DFT results

Crystal, System, Theory, Remark, Lower limit of log10 of the uptake rate on O-covered W over that on SiO2 (250 °C), Lower limit of log10 of the uptake rate on O-covered W over that on SiO2 (350 °C), Upper limit of log10 of the uptake rate on O-covered W over that on SiO2 (250 °C), Upper limit of log10 of the uptake rate on O-covered W over that on SiO2 (350 °C)
"W(110), with half a layer of O in threefold hollows (2×1) versus amorphous SiO2 with 4.1 OH per nm²", "initial uptake of (cyclopentadienyl)tris(dimethylamido)hafnium with no inhibitor, precursor at 10 Pa", transition-state theory on optB88-vdW//r²SCAN+rVV10 (no better than guessing on published processes), "r2SCAN+rVV10 missed its lab check on sticking probabilities; first steps on ideal surfaces, not a film's selectivity; one patch of a glass that a learned potential made; the limits are for a further step that takes 1 s or no time; the slab has a lower form; this approach missed its lab check on selectivity; uptake on O-covered W may be too high", -5.0, -7.0, 0.0, 0.0